Compound & System & Theory & Remark & Result \\
\hline
amorphous HfO2 with 6.7 OH per nm² & (cyclopentadienyl)tris(dimethylamido)hafnium adsorbed on a full inhibitor layer of octylphosphonic acid (bound by OctPO3H2 + OH* → PC8H17O3* + H* + H2O; 5.0 per nm²), 1.19 nm² cell & rev-vdW-DF2//r²SCAN+rVV10 & not checked against measurements; one patch of a glass that a learned potential made; the reference layer relaxed to a lower form & non-dissociative adsorption energy (negative if bound) -0.57 eV \\
α-cristobalite SiO2(101) with 4.9 Q³ silanols per nm² & reaction O-H* + Ru(tmm)(CO)3 → O-Ru(CO)3(tmm·H)* (Ru(tmm)(CO)3 = tricarbonyl(trimethylenemethane)ruthenium) at a full inhibitor layer of (dimethylamino)trimethylsilane (bound by SiMe3(NMe2) + H* → SiC3H9* + C2H7N; 2.5 per nm²), less one molecule per cell,, 1.63 nm² periodic slab model & optB88-vdW//r²SCAN+rVV10 & not checked against measurements & apparent barrier (transition state vs. separated reactants) 0.20 eV; activation energy from the adsorbed state 1.14 eV; ΔE‡ shift of the TS level by the inhibitor (inhibited − uninhibited, best site on each) -0.17 eV; E(adsorbed products) − E(separated reactants) -0.86 eV \\
pristine W(110) & reaction [C4H9S]* + Hf(MeCp)2Me(OMe) → Me* + [C4H9S]Hf(MeCp)2(OMe) (Hf(MeCp)2Me(OMe) = methoxo(methyl)bis(methylcyclopentadienyl)hafnium) at a full inhibitor layer of butanethiol (bound by BuSH → C4H9S* + ½ H2; 6.1 per nm²), less one molecule per cell,, 1.48 nm² slab cell, gas phase at 10 Pa & transition-state theory on r²SCAN+rVV10 & not checked against measurements; from a constrained structure, not a true saddle; the final products' energy is unknown; the reference layer relaxed to a lower form; with estimated vibrations & log10(r_net / s⁻¹) per site at 150 °C, competing reactions neglected -56.2; log10(r_net / s⁻¹) per site at 250 °C, competing reactions neglected -46.5; log10(r_net / s⁻¹) per site at 350 °C, competing reactions neglected -39.8 \\
pristine Cu(111) & reaction C8H20NSi* → CH2* + C7H18NSi* at a full inhibitor layer of butyl(dimethylamino)dimethylsilane (bound by SiMe2(nBu)(NMe2) → SiC8H20N* + ½ H2; 1.3 per nm²), 1.48 nm² periodic slab model & rev-vdW-DF2//r²SCAN+rVV10 & r2SCAN+rVV10 missed its lab check on layers' densities and losses; other bonds change too; the products may lie far above their lowest places & ΔE_r (products adsorbed on the surface) 1.15 eV \\
TiN(100) (clean surface) & reaction [C6H6N]* + WOCl4 → Cl* + [C6H6N]WOCl3 at a full inhibitor layer of aniline (bound by aniline → C6H6N* + ½ H2; 4.5 per nm²), 1.78 nm² slab cell, gas phase at 10 Pa & transition-state theory on rev-vdW-DF2//r²SCAN+rVV10 & not checked against measurements; from a constrained structure, not a true saddle; the adsorbed precursor is ionized, so this holds only at about one per cell; the top may be a constrained point on the way into the layer; with estimated vibrations & Arrhenius activation energy for reaction from the adsorbed state (400 °C) 1.91 eV; common logarithm of the forward reaction rate coefficient (per second, from the adsorbed state) at 400 °C -3.1 \\
pristine Ru(0001) & reaction [C6H5FN]* + Ru(tmm)(CO)3 → [C6H5FN]Ru(tmm)(CO)2* + CO (Ru(tmm)(CO)3 = tricarbonyl(trimethylenemethane)ruthenium) at a full inhibitor layer of FC6H4NH2 (bound by FC6H4NH2 → C6H5NF* + ½ H2; 2.5 per nm²), 1.57 nm² slab cell, gas phase at 10 Pa & transition-state theory on rev-vdW-DF2//r²SCAN+rVV10 & not checked against measurements; an unconfirmed saddle; with estimated vibrations & common logarithm of the forward reaction rate coefficient (per second, from the adsorbed state) at 250 °C -1.8 \\